DFT results

GeSc2Te4 (space group Cmme); DFT-PBEsol; total energy with respect to the I-4m2-ordered phase 7.850 meV/atom